Computed values

Calculations on the (1 0 0) surface of orthorhombic ZrRh intermetallic (Cmcm, #63) (slab: large) with r2SCAN meta-GGA yield a meta-GGA (r2SCAN) adsorption energy for *S of -3.96 eV.

Calculations on triclinic bismuth scandium iridium oxide (BiSc17Ir6O36) (P1, #1) with r2SCANh yield a theoretical bandgap of 3.3 eV.